DFT results

gas-phase reaction Sn(iBu)Cl3 → SnHCl3 + Me2C=CH2 by PBE0-D3(BJ) => absolute value of the TS imaginary frequency 798 cm^-1, TS C-H bond distance (cleaving bond) 1.844 Å, TS Sn-C bond distance (cleaving bond) 2.227 Å, r‡(Sn···H), forming 1.843 Å